Simulation summary

rev-vdW-DF2 predicts that N2 adsorbed on bare Ru(0001) (coverage 0.99 per nm², intact) has a shortest bond from adsorbate N to surface Ru of 1.98 Å.